- product adduct Ir(N(CH3)2)(CO)3···Al(N(CH3)2)2Cl of the gas-phase ligand exchange between IrCl(CO)3 and Al(N(CH3)2)3, singlet state: ωB97X-D3(BJ) Al-Cl bond distance (bond that forms during the reaction) 2.14 Å, Mayer bond order of the Al–Cl bond formed in the reaction 1.14